DFT results

SCAN+rVV10 predicts that Ag₂RbCl₃ (Immm) (remark: doubtful: it includes the strain energy of another functional's geometry) has an energy of formation of -1.15 eV per atom.

DFT-r2SCAN predicts that a silver dopant on an aluminum site in AlPt₃ (P4/mbm) (on 1 of 8 sublattice sites) has a density of states within about 0.4 eV of the Fermi level of 0.601 states/eV per atom.

MS-PBEl predicts that ordered Ga₀.₂₅Al₀.₇₅As₀.₇₅Sb₀.₂₅(11-20) (P3m1) (10.2 Å slab) has an electron affinity of 3.80 eV.

vdW-DF3-opt1 predicts that AuMgBa(101) (P4/nmm) (11.9 Å slab) (remark: doubtful: it includes the strain energy of another functional's geometry) has a surface energy of 0.72 J/m².

rev-vdW-DF2 predicts that Nb₅B₂As (Fmmm) has a density of states within about 0.4 eV of the Fermi level of 0.321 states/eV per atom.

GFN1-xTB (tight binding) predicts that a zirconium dopant on a titanium site in TiS (I4₁md) (on 1 of 18 sublattice sites) has a computed gap between filled and empty levels of 0.025 eV.

DFT-r2SCAN predicts that InZrHf₂C (P4/mmm) has a density of states within about 0.4 eV of the Fermi level of 0.506 states/eV per atom.

DFT-HSE06 gives Pd₆Y₂PS₇ (I222) (intermediate pair) (remark: doubtful: it includes the strain energy of another functional's geometry) an interaction energy of the pair (negative for attraction) of 0.112 eV.

DFT-HSE06 predicts that a neutral vacancy on the tin sublattice in SnAuAs (P1) (calculated in a cell of 36 atoms) has a computed gap between filled and empty levels of 0.000 eV.

DFT-PBEsol gives RuNiCuAl2 (I4mm) a lowest optical phonon at the zone centre (negative if imaginary) of 143.4 cm⁻¹.

r2SCAN+rVV10 predicts that a germanium dopant on a lead site in tetragonal perovskite TiPbO₃ (on 1 of 8 sublattice sites) has a substitution energy of 0.94 eV.

PBEsol+SOC predicts that GdPdIn (P-62m) has a net moment of 2.36 μB per atom.

DFT-HSE06 predicts that AlAgTe₂ (P2₁/c) has a computed band gap of 1.97 eV. In experiments on AlAgTe2 (chalcopyrite, I-42d), the band gap is 2.27 eV (direct).

r2SCAN+rVV10 predicts that the (10-10) surface of Ta2Co3Sn (P63/mmc) (8.6 Å film) has a surface energy of 3.27 J/m².

r2SCAN+SOC predicts that a neutral Ne interstitial in Ag2GaAl6 (C2/m) (27-atom cell, from the pure elements) (remark: doubtful: it includes the strain energy of another functional's geometry) has a defect formation energy of 3.49 eV.

HISS gives a neutral vacancy on the rhodium sublattice (next to 10 Rh and 2 Ru) in Rh₇Ru₅ (P2/m) (calculated in a cell of 24 atoms) a density of states within about 0.4 eV of the Fermi level of 0.774 states/eV per atom.

DFT-r2SCAN gives TiHfTaSe6 (P3m1) a density of states within about 0.4 eV of the Fermi level of 0.320 states/eV per atom.

DFT-r2SCAN gives 2H-CuYO₂ (P6₃/mmc) a volume of 15.3 Å³ per atom.

DFT-PBEsol predicts that a nitrogen dopant on an oxygen site (site 3 of 3) in Ti₂LaKO₆ (P4/mmm) (doped with 8.33% nitrogen) has a net spin moment of the cell of 1 μB and a largest spin moment on one atom of 0.445 μB.

vdW-DF2 predicts that an antimony dopant on a tin site (5-fold site) in Sn₃AuPd₄Ba₂ (C222) (on 1 of 9 sublattice sites) (remark: doubtful: it includes the strain energy of another functional's geometry) has a substitution energy of -0.10 eV.

r2SCAN+SOC gives W₂VCN₂(11-20) (P-6m2) (8.5 Å slab) a surface energy of 3.27 J/m².

DFT-PBEsol predicts that an iodine dopant on a selenium site in ordered Hg₀.₅Zn₀.₅S₀.₇₅Se₀.₂₅ (Cm) (on 1 of 4 sublattice sites) has a substitution energy of 0.85 eV.

r2SCAN+rVV10 predicts that SnGeTe3 (P-31m) has a lattice constant a of 7.159 Å, a lattice constant c of 7.154 Å, a density of 6.005 g/cm³, a mean distance to the nearest neighbour of 2.652 Å and a mean spacing of the layers of 7.154 Å.

DFT-PBEsol gives a cadmium dopant on a manganese site in MnCuTe₂ (P-4m2) (doped with 25% cadmium) (remark: doubtful: the smearing may have much effect on the result) a net spin moment of the cell of 11.01 μB.

DFT-r2SCAN gives Al₂CuAu₆(010) (Fmmm) (11.2 Å slab) a surface energy of 0.78 J/m².

DFT-PBEsol predicts that a phosphorus dopant on an oxygen site (site 4 of 4) in haradaite (VSrSi₂O₇) (on 1 of 28 sublattice sites) (remark: doubtful) has a computed widest gap near the Fermi level of 0.690 eV.

PBEsol+DMFT gives CoFe₅Hf₆ (Immm) a largest lasting moment of a d shell in the paramagnet of 0.461 μB, a largest instantaneous moment of a d shell of 1.654 μB and a mass enhancement of the quasiparticles of 1.531.

DFT (LDA) gives AlMg₂NaSe₄ (I-42m) a mean electron mass of 0.19 electron masses.

DFT (LDA) predicts that Pt₂Mo(001) (Immm) (16.5 Å slab) has a surface energy of 3.11 J/m².

optPBE-vdW predicts that a mercury dopant on an aluminum site in AlRh₃ (I4/mmm) (on 1 of 8 sublattice sites) (remark: doubtful: it includes the strain energy of another functional's geometry) has a substitution energy of 2.83 eV.

DFT-HSE06 predicts that the (001) surface of Nb8Fe (Fmmm) (20.5 Å film) has a work function of 4.75 eV.

DFT (LDA) predicts that Li2AlGaSe4 (P-42m) (remark: doubtful: it includes the strain energy of another functional's geometry) has an energy of mixing from LiGaSe2 and LiAlSe2 in the P-4m2 structure of 0.789 meV/atom.